Compound; Case; Theory; Remark; ¹⁷O quadrupole coupling C_Q (eQV_zz/h) [MHz]
amorphous InGaZnO₄ quenched at 3 K/ps; O atom (bonded to 3 In and 1 Ga at 1.87 to 2.43 Å), sample 2, generated by quenching, no defect introduced; HSE06 on r2SCAN geometries; "such values missed their lab check; a learned potential made the glass"; -2.77